Q: What does r2SCAN+rVV10 give for AlB₈InP₆Sb₄ in Pm?
A: The theoretical density is 4.591 g/cc, the mean nearest-neighbour (NN) spacing is 2.066 Å, the lattice parameter a is 6.166 Å, the b lattice parameter is 3.563 Å, the unit-cell parameter c is 14.97 Å and the conventional unit cell angle β is 97.81 degrees.